First-principles data

- Au<sub>8</sub>Pt (I4/mmm, No. 139), (001) surface plane, 4.1 Å film: EV93 electronic density of states near the Fermi level (within about 0.2 eV) 0.323 states/eV per atom
- ordered Mg<sub>0.25</sub>Zn<sub>0.75</sub>Pd (P4/mmm, No. 123), neutral magnesium vacancy, 32-atom cell: HSE12s electronic density of states near the Fermi level (within about 0.4 eV) 0.189 states/eV per atom
- AlAu<sub>2</sub>Fe<sub>7</sub>Zr<sub>2</sub> (Pm, No. 6), far pair: SevenNet-l3i5 (machine-learned potential) energy change ΔE on forming the pair from isolated defects -0.152 eV
- NbS (P-3m1), Mo substituting for Nb, 1 in 18: r²SCAN unit cell dimension a 3.294 Å, unit cell dimension c 6.617 Å, average of the 6 shortest interatomic distances from the doping site 2.508 Å, relative change in volume per atom -0.414 %